Computed values

AgTeO in P1, -2% biaxial strain in the (001) plane by DFT (PBEsol) -> unit cell dimension a 4.114 Å, b-axis length 4.510 Å, cell length c 6.568 Å, density 7.286 g/cm^3, nearest-neighbor distance averaged over all atoms 2.185 Å, distance from oxygen to the closest atom in its first coordination shell 1.899 Å
NiPtTe₁₀ in No. 12 by DFT (r2SCAN) -> average volume per atom 29.5 Å^3/atom
BaRuAs in P4/nmm, -1% biaxial strain in the (001) plane by DFT (r2SCAN) -> unit cell dimension a 4.157 Å, cell length c 10.01 Å, density 6.018 g/cm^3, nearest-neighbor distance averaged over all atoms 2.738 Å, distance from ruthenium to the closest atom in its first coordination shell 2.431 Å, longest center-to-vertex distance in the Ru coordination polyhedron 2.431 Å
CMo₂N₂Ti in No. 107 by PET-OMAD-S (machine-learned potential) -> formation energy from the elements -0.72 eV atom⁻¹
BeCdSSe in No. 115 by DFT (r2SCAN) -> density 4.626 g/cm^3, nearest-neighbor distance averaged over all atoms 2.301 Å, unit cell dimension a 3.814 Å, cell length c 11.47 Å, average nearest-neighbor distance at the 4-coordinate Be site 2.228 Å
ordered Sc₀.₆₂₅Al₀.₃₇₅N in No. 47 by DFT (PBEsol) -> formation energy from the elements -1.68 eV atom⁻¹
MgPb2S2Se in I4/mmm, at 4 GPa by PBEsol+D3 -> calculated smallest valence-to-conduction band gap at the same k-point 0.973 eV
Nb2W4Mo3 in P-3m1 by DFT-LDA (remark: doubtful: it includes the strain energy of another functional's geometry) -> formation energy from the elements -0.04 eV atom⁻¹
ScIn2AlN4 in R-3m by DFT (r2SCAN) -> unit cell dimension a 3.174 Å, cell length c 31.04 Å, density 6.580 g/cm^3, nearest-neighbor distance averaged over all atoms 2.211 Å
InAlO3 in Cmc21 by HSE06+D3(BJ) -> bulk modulus 80 GPa
F₆HgLiNa in No. 149 by HSEsol -> lowest optical phonon frequency at Γ (imaginary shown as negative) -823.1 cm^-1
CNNbW in No. 109 by PET-OMat-S (machine-learned potential) -> formation energy from the elements -0.29 eV atom⁻¹
ordered Ge₀.₃₇₅Si₀.₆₂₅ in No. 115, (110)-plane biaxial strain: +1.2% by DFT (PBEsol) -> unit cell dimension a 3.907 Å, cell length c 11.13 Å, density 3.504 g/cm^3, nearest-neighbor distance averaged over all atoms 2.393 Å, distance from silicon to the closest atom in its first coordination shell 2.375 Å, longest center-to-vertex distance in the Si coordination polyhedron 2.408 Å
Al₄GaGePt₂ in No. 187 by hybrid DFT (HSE06) -> DOS near E_F (about ±0.2 eV) 0.248 states/eV per atom
InS₆Sb₂Sc in No. 160, (0001)-plane biaxial strain: +1.5% by GW (G0W0@PBEsol) -> calculated smallest valence-to-conduction band gap at the same k-point 1.111 eV
B₄NP₃ in No. 44, (010)-plane biaxial strain: +2% by GLLB-SC -> calculated smallest valence-to-conduction band gap at the same k-point 1.250 eV